Formula, Case, Functional, Remark, Result
Rh(111)/bcc Ta(110) CSL heterointerface containing Mn, "0.75 nm² of interface per solute atom, supercell with 6:5 surface cells, rotation angle 19.5°, in-plane strains in Ta of -0.4% and -2.4%", r2SCAN meta-GGA, "not checked against measurements; an idealized interface, with no sites tried inside the Ta", "E_seg at the most favorable segregation site, relative to a substitutional site in bulk Rh (negative if bound) -0.08 eV"
silver at the coincidence-lattice interface of rhodium (111) with the titanium-terminated (111) face of TiN, "solute on the most open Rh site, one per 1.00 nm², 16:13 cell match, 13.9° rotation, TiN strain -0.4% and -0.4%", r2SCAN meta-GGA, "not checked against measurements; an idealized interface, with no sites tried inside the TiN", "ΔE_seg (bulk Rh substitutional reference, negative = exothermic segregation) 0.03 eV"
Ag at the fcc Rh Σ7 (321)[-111] symmetric tilt GB, "solute swapped for a Rh atom 3.4 Å from the plane of the boundary, one per 0.81 nm² of boundary area", r2SCAN meta-GGA, this method missed its lab check, "ΔE_seg (bulk Rh substitutional reference, negative = exothermic segregation) -0.24 eV"
Mg at the Rh(111)/3C-SiC(111) coincidence interface with Si-terminated SiC, "substituting at the Rh site of greatest compression, areal density one solute per 0.75 nm², 4:3 cell matching, rotation angle 30°, SiC in-plane strains of 0.7% and 0.7%", r2SCAN meta-GGA, "not checked against measurements; an idealized interface, with no sites tried inside the SiC", "ΔE_seg (bulk Rh substitutional reference, negative = exothermic segregation) -0.07 eV"
Ta segregant at the coincidence interface between Rh(111) and β-Si3N4(0001), "areal solute density 1/1.56 nm⁻², commensurate 25:3 surface cells, θ = 30°, ε(Si3N4) = 2%, 2%", RPBE, "not checked against measurements; an idealized interface, with no sites tried inside the Si3N4", "E_seg at the most favorable segregation site, relative to a substitutional site in bulk Rh (negative if bound) -0.54 eV"
interfacial Ru at coincident Rh(111)/w-AlN(000-1) (N-terminated), "areal solute density 1/0.75 nm⁻², commensurate 4:3 surface cells, θ = 30°, ε(AlN) = -0.1%, -0.1%", RPBE, "not checked against measurements; an idealized interface, with no sites tried inside the AlN", "E_seg at the most favorable segregation site, relative to a substitutional site in bulk Rh (negative if bound) -0.08 eV"